First-principles data

With CCSD(T)//ωB97X-D3(BJ), we obtain for the gas-phase dissociative ionization e⁻ + Si(NMe2)(OMe) → Si(OMe) + NMe2⁺ + 2 e⁻ (remark: not checked against measurements; a ground state's spin is unsure; the ion is taken intact, though it has a lower isomer) a thermochemical threshold at 0 K of 12.95 eV.
Calculations on InGaZnO4 (amorphous, initially bare) after HF adsorption to a surface coverage of 12.0 per square nanometer (1.16 nm² supercell) with r2SCAN+rVV10 (remark: a rebuilt layer, which a real surface needn't reach; one patch of a glass that a learned potential made) yield a Q_Bader (mean, before modification) of surface Ga that ends up bonded to 2 added F of 1.94 e, a mean Bader charge of surface Ga bonded to 2 added F, after modification of 2.06 e, an avg. Ga-O back bond length, surface before modification, intact bonds, surface Ga with 2 added F of 1.855 angstrom and an average length of the unbroken Ga–O back bonds after surface modification, for surface Ga atoms with 2 added F attached of 1.898 angstrom.
With rev-vdW-DF2, we obtain for CH3Cl adsorption on Si-terminated MnP-type RhSi(011), axes ordered b < a < c a shortest Cl-Si distance (adsorbate Cl, surface Si) of 2.67 angstrom, a longest intra-adsorbate C-H bond length of 1.10 angstrom and a d(C–Cl) in the adsorbate of 1.81 angstrom.
With rev-vdW-DF2//r2SCAN+rVV10, we obtain for the reaction O-H* + Ru(EtCp)2 → O-Ru(EtCp)* + EtCpH (Ru(EtCp)2 = bis(ethylcyclopentadienyl)ruthenium) at a full inhibitor layer of butanal (bound by butanal + H* → C4H9O*; 3.0 per nm²) on hydroxylated monoclinic ZrO2(-111) with 4.5 bridging OH nm⁻² (surface cell area 1.33 nm²) (remark: not checked against measurements; from a constrained structure, not a true saddle) an energy of the transition state with respect to the separated reactants of 3.19 eV, a barrier height measured from the adsorbed state of 3.73 eV and a change in transition-state energy due to the inhibitor (inhibited − uninhibited, most favorable site on each) of 2.30 eV.
Calculations on a surface Hf atom (bonded to 6 O, and to Br of the adsorbate; 1.3 Å below the adsorbate-free surface's top heavy atom) beside reacted HBr (split into Br (on Hf) and H (on O)) on bare monoclinic HfO2(-111) (coverage 0.76 per nm²) with HSE06 ΔSCF on r2SCAN+rVV10 geometries (remark: its lab check passed, but had no case like this; other products may be lower; less sure for a transition metal in a compound) yield a Hf 4f7/2 BE shift from the substrate signal of 0.09 eV.
With ωB97M-V//ωB97X-D3(BJ), we obtain for the gas-phase ion-pair formation e⁻ + GaMe(NCO) → Ga(NCO)⁻ + CH3⁺ + e⁻ (remark: not checked against measurements) a thermochemical threshold at 0 K of 10.33 eV.
Calculations on gaseous triazole (name: 1,2,4-triazole) with ωB97M-V//ωB97X-D3(BJ) yield a vertical IP of 10.29 eV and an IE_ad of 9.83 eV.
Calculations on vacancy-compensated Lu-doped HfO2 (monoclinic, P21/c) with 6.25% Lu on cation sites and 1.56% vacancies on O sites (fully relaxed, single Hf30Lu2O63 SQS) with hybrid DFT (HSE06) (remark: not checked against measurements) yield a theoretical E_gap (counting any defect levels) of 5.21 eV.
With HSE06 ΔSCF, we obtain for a Si atom (bonded to 1 H at 1.49 Å and 3 Si at 2.36 to 2.39 Å; bonded to the added H; 2.5 Å into the Si from the interface) at a regular Si-Si bond with added 2 H (charge 0; 1.3 Å into the Si from the interface) in a stack of SiO2/Si(001) (model 2) (remark: atoms' shifts narrowly missed their lab check; one small model of the interface; atoms move off their sites; the named bond stays whole, and another breaks; the frozen core made Si's shifts 12% too large in test molecules) an E_B(Si 2p, with defect) − E_B(Si 2p, same atom without defect) of 0.09 eV.
With optB88-vdW//rev-vdW-DF2, we obtain for Mo(CH3C(CH2)(CH3)N)((CH3)3CN) adsorbed on Mo(111) (remark: the same calculation in rev-vdW-DF2 missed its lab check) a formation energy relative to Mo(s), CH4(g), NH3(g) and H2(g) of 2.37 eV.
With r2SCAN+rVV10, we obtain for a theta-Al2O3 (010) slab model (space group C2/m, 10 cation layers, no substrate) (11.8 x 2.9 x 5.6 Å reference cell for hkl, uncovered surfaces) (remark: not checked against measurements) a cation Bader charge averaged over cation layer 1 on both sides (layer 1 = outermost) of 2.48 e, a cation Bader charge averaged over cation layer 2 on both sides (layer 1 = outermost) of 2.49 e, a cation Bader charge averaged over cation layer 3 on both sides (layer 1 = outermost) of 2.50 e, a cation Bader charge averaged over cation layer 4 on both sides (layer 1 = outermost) of 2.50 e and a cation Bader charge averaged over cation layer 5 on both sides (layer 1 = outermost) of 2.50 e.
Calculations on TiCpN adsorbed on N/Ti-terminated TiN(100) with r2SCAN+rVV10//rev-vdW-DF2 (remark: the same calculation in rev-vdW-DF2 missed its lab check) yield a formation energy relative to Ti(s), CH4(g), NH3(g) and H2(g) of 4.72 eV.